Computed values

| Crystal | Space group | System | experiment | Theory | Remark | Result |
|---|---|---|---|---|---|---|
| w-AlN | - | C_Al, charge +1, atom: C with 4 N at 1.57 to 1.59 Å, part of the defect | - | HSE06 ΔSCF on r2SCAN geometries | such values missed their lab check | C 1s BE shift referenced to the carbon-on-nitrogen defect with charge -1 9.56 eV |
| α-phase Al2O3(0001) surface after hydroxylation, with an areal density of bridging OH of 15.3 nm⁻² | - | reaction O-H* + ZrCl4 → O-ZrCl3* + HCl (first ligand exchange), cell cross-section 1.37 nm² parallel to the surface | - | ωB97M-V//r2SCAN+rVV10 | not checked against measurements | E_ads of the unreacted molecule (negative = bound) -2.87 eV; best-site reaction energy including product desorption, from separated reactants to separated products (best of the sites found) -2.01 eV |
| non-crystalline InGaZnO4 formed by cooling at 270 kelvin per picosecond | - | Zn atom (bonded to 4 O; to 5 O without the defect; 1.88 Å from the defect) at an O vacancy (charge 0; the missing O was bonded to 2 In and 2 Zn; nearest metals Zn at 1.5 Å, Zn at 1.9 Å, In at 1.9 Å, In at 2.4 Å and Ga at 3.5 Å) | - | HSE06 on r2SCAN geometries | such values missed their lab check; a learned potential made the glass | QCC C_Q for Zn-67 19.3 MHz |
| the reaction Ta(NH3)Br4* → Ta(NH2)Br4* + H* on N-terminated ε-TaN(10-11) | - | - | - | rev-vdW-DF2 | this method missed its lab check; a reactant or product has no intact minimum | activation energy from the adsorbed reactant 1.17 eV |
| Mg on Hf's site in a stack of monoclinic HfO2(010) between TiN(001) electrodes with 3.7 more O per nm² | - | 3.2 Å from the electrode's outer plane at interface 1, in the monoclinic HfO2, at a site bonded to 6 O, 9.4×10¹³ per cm² | - | hybrid DFT (HSE06) | one site in one model; a hybrid's energy for a metal is a doubtful reference; not checked against measurements | formation energy at the electrode's Fermi level (against hcp Mg and hcp Hf) 1.78 eV |
| w-Zn0.67Mg0.33O with 2.08% Ce and 2.08% compensating vacancies on the cation sublattice | - | unstressed, disorder represented by a single Zn30Mg16CeO48 quasirandom cell | - | hybrid DFT (HSE06) | not checked against measurements | unit-cell edge length a 3.254 Å; lattice constant c 5.208 Å |
| OH-terminated amorphous HfO2 (6.7 OH nm⁻²) | - | reaction O-[C3H9Si]* + Hf(MeCp)2Me(OMe) → O-Hf(MeCp)2(OMe)* + [C3H9Si]Me (Hf(MeCp)2Me(OMe) = methoxo(methyl)bis(methylcyclopentadienyl)hafnium) at a full inhibitor layer of (dimethylamino)trimethylsilane (bound by SiMe3(NMe2) + H* → SiC3H9* + C2H7N; 2.5 per nm²), less one molecule per cell,, 1.19 nm² slab cell, gas phase at 10 Pa | - | transition-state theory on rev-vdW-DF2//r2SCAN+rVV10 | not checked against measurements; an unconfirmed saddle; one patch of a glass that a learned potential made; with estimated vibrations | log10 of the net rate per site in s⁻¹ at 150 °C, ignoring competing reactions -30.7; log10 of the net rate per site in s⁻¹ at 250 °C, ignoring competing reactions -25.9; log10 of the net rate per site in s⁻¹ at 350 °C, ignoring competing reactions -22.6 |
| B1 MgO | - | Ti_Mg, most stable configuration of each charge state | - | hybrid DFT (HSE06) | not checked against measurements | defect relaxation volume in charge state +1 at EF = E_VBM 2.1 Å3; defect relaxation volume in charge state +1 at EF = E_CBM 12.4 Å3 |
| hexagonal CaCu5 | P6/mmm, hexagonal | - | a = 5.082, c = 4.078 Å (CaCu5 type) | DFT (r2SCAN) | - | lattice parameter along the a axis 5.0483 Å; lattice parameter c 4.0021 Å |
| cubic TiN | Fm-3m, cubic | unsupported (100) film with a thickness of 0.64 nm, made, 3 atomic layers thick, top surface covered by an ordered oxygen overlayer at 5.6 atoms nm⁻², T = 300 K, current ∥ [011], from atomic-sphere projections | - | DFT (r2SCAN) | partly reconstructed from the ideal cut | relative contribution of adsorbed oxygen to the ballistic conductance 0.2 %; relative contribution of atomic layer 1 from the top (titanium and nitrogen) to the ballistic conductance 19.4 %; relative contribution of atomic layer 2 from the top (titanium and nitrogen) to the ballistic conductance 38.1 %; relative contribution of atomic layer 3 from the top (titanium and nitrogen) to the ballistic conductance 42.4 % |
| Al(CH3CH(CH2)CH3)F2* → Al(CH3CH(CH2)CH3)F* + F* on the Al-terminated Al3Ti(110) surface | - | - | - | rev-vdW-DF2 | this method puts whole depositions too far uphill | ΔE of reaction with adsorbates at infinite separation 0.46 eV |
| CNH* → NH* + C* on Ru(10-15) | - | - | - | harmonic transition-state theory on optB88-vdW//rev-vdW-DF2 | the same calculation in rev-vdW-DF2 missed its lab check on barriers | base-10 logarithm of the forward reaction rate constant in s⁻¹ at 200 °C 1.9; base-10 logarithm of the forward reaction rate constant in s⁻¹ at 300 °C 3.8; base-10 logarithm of the forward reaction rate constant in s⁻¹ at 400 °C 5.2; log10 of the reverse rate constant in s⁻¹ at 300 °C, per site at unit coverages 4.1 |